Computed values

HSE06 on r²SCAN geometries predicts that an O atom (bonded to 2 In and 1 Ga; 2.40 Å from the defect) at interstitial H (charge -1; as H on metal; nearest metals Ga at 1.5 Å, In at 3.0 Å, Ga at 3.2 Å, Ga at 3.4 Å and Ga at 3.5 Å) in a-InGaZnO4 (low density, 4.75 g/cc) (remark: such values missed their lab check; a learned potential made the glass; usually not the lowest form at this charge) has a quadrupole coupling C_Q of ¹⁷O of 3.68 MHz.